Computed values

crystal; functional; remark; reaction energy (each species adsorbed separately) [eV]
BH3* → BH2* + H* on Ru(10-15); RPBE//rev-vdW-DF2; not checked against measurements; -0.46